Computed values

1. Rh3CuB2 (space group #72): r2SCAN bare intraband plasma frequency ħω_p 4.52 eV, lowest of the three principal unscreened plasma energies 3.98 eV, lowest-energy plasmon 18.28 eV, −Re(ε)/Im(ε) at a wavelength of 633 nm 0.18, opaque-surface solar absorptance α_sol 41 %, T_lum (film thickness 10 nm) 28 %
2. Hf4Ni3Ir (space group Pmm2): r2SCAN bare intraband plasma frequency ħω_p 3.46 eV, lowest of the three principal unscreened plasma energies 3.28 eV, lowest-energy plasmon 16.67 eV, −Re(ε)/Im(ε) at a wavelength of 633 nm 0.14, opaque-surface solar absorptance α_sol 41 %, T_lum (film thickness 10 nm) 25 %
3. Ti5TaSn2 (space group #115): r2SCAN bare intraband plasma frequency ħω_p 2.78 eV, lowest of the three principal unscreened plasma energies 2.70 eV, lowest-energy plasmon 17.11 eV, −Re(ε)/Im(ε) at a wavelength of 633 nm 0.03, opaque-surface solar absorptance α_sol 43 %, T_lum (film thickness 10 nm) 23 %
4. CaMgBi2 (space group #129): r2SCAN+rVV10 bare intraband plasma frequency ħω_p 4.83 eV, lowest of the three principal unscreened plasma energies 0.49 eV, lowest-energy plasmon 1.65 eV, optical transparency window width ΔE above the plasmon 0.00 eV, opaque-surface solar absorptance α_sol 49 %, T_lum (film thickness 10 nm) 35 %
5. TbNi12B6 (space group #166): r2SCAN bare intraband plasma frequency ħω_p 3.36 eV, lowest of the three principal unscreened plasma energies 3.24 eV, lowest-energy plasmon 13.45 eV, −Re(ε)/Im(ε) at a wavelength of 633 nm 0.32, opaque-surface solar absorptance α_sol 40 %, T_lum (film thickness 10 nm) 29 %
6. Ca2NiZn2 (space group #72): r2SCAN bare intraband plasma frequency ħω_p 2.37 eV, lowest of the three principal unscreened plasma energies 1.93 eV, lowest-energy plasmon 10.69 eV, −Re(ε)/Im(ε) at a wavelength of 633 nm 0.55, opaque-surface solar absorptance α_sol 36 %, T_lum (film thickness 10 nm) 39 %
7. LaMg2PtAu (space group #107): r2SCAN bare intraband plasma frequency ħω_p 4.84 eV, lowest of the three principal unscreened plasma energies 4.78 eV, lowest-energy plasmon 10.58 eV, −Re(ε)/Im(ε) at a wavelength of 633 nm 0.66, opaque-surface solar absorptance α_sol 32 %, T_lum (film thickness 10 nm) 38 %
8. TaNb14Mo (space group #123): r2SCAN bare intraband plasma frequency ħω_p 7.79 eV, lowest-energy plasmon 10.54 eV, −Re(ε)/Im(ε) at a wavelength of 633 nm 0.11, opaque-surface solar absorptance α_sol 31 %, T_lum (film thickness 10 nm) 21 %, hyperbolic bandwidth 0.00 eV
9. V2MoMn (space group Fm-3m): r2SCAN bare intraband plasma frequency ħω_p 5.44 eV, lowest-energy plasmon 10.52 eV, opaque-surface solar absorptance α_sol 40 %, T_lum (film thickness 10 nm) 17 %, interband ε2 averaged over 800–2500 nm 40
10. Ti3Ni4P4 (space group #71): r2SCAN bare intraband plasma frequency ħω_p 2.77 eV, lowest of the three principal unscreened plasma energies 2.48 eV, lowest-energy plasmon 20.85 eV, opaque-surface solar absorptance α_sol 47 %, T_lum (film thickness 10 nm) 22 %, hyperbolic bandwidth 0.00 eV
11. Ag5AuTe4 (space group #12): r2SCAN+rVV10 bare intraband plasma frequency ħω_p 2.42 eV, lowest of the three principal unscreened plasma energies 0.79 eV, lowest-energy plasmon 11.20 eV, opaque-surface solar absorptance α_sol 58 %, T_lum (film thickness 10 nm) 33 %, hyperbolic bandwidth 0.00 eV
12. TaRu2Zn (space group #123): r2SCAN bare intraband plasma frequency ħω_p 4.81 eV, lowest of the three principal unscreened plasma energies 4.27 eV, lowest-energy plasmon 17.36 eV, opaque-surface solar absorptance α_sol 46 %, T_lum (film thickness 10 nm) 16 %, hyperbolic bandwidth 0.00 eV
13. Ti2Ni2Sn (space group #65): r2SCAN bare intraband plasma frequency ħω_p 3.98 eV, lowest of the three principal unscreened plasma energies 2.33 eV, lowest-energy plasmon 15.41 eV, opaque-surface solar absorptance α_sol 43 %, T_lum (film thickness 10 nm) 20 %, hyperbolic bandwidth 0.00 eV
14. Ta3GeB (space group #63): r2SCAN bare intraband plasma frequency ħω_p 2.95 eV, lowest of the three principal unscreened plasma energies 2.79 eV, lowest-energy plasmon 20.98 eV, opaque-surface solar absorptance α_sol 45 %, T_lum (film thickness 10 nm) 24 %, hyperbolic bandwidth 0.00 eV
15. MgW2Rh9 (space group #123): r2SCAN bare intraband plasma frequency ħω_p 5.03 eV, lowest of the three principal unscreened plasma energies 4.23 eV, opaque-surface solar absorptance α_sol 32 %, T_lum (film thickness 10 nm) 8 %, hyperbolic bandwidth 0.00 eV, interband ε2 averaged over 800–2500 nm 54
16. YNi6Zn6 (space group #71): r2SCAN bare intraband plasma frequency ħω_p 3.96 eV, lowest of the three principal unscreened plasma energies 2.82 eV, lowest-energy plasmon 13.79 eV, −Re(ε)/Im(ε) at a wavelength of 633 nm 0.56, opaque-surface solar absorptance α_sol 33 %, T_lum (film thickness 10 nm) 28 %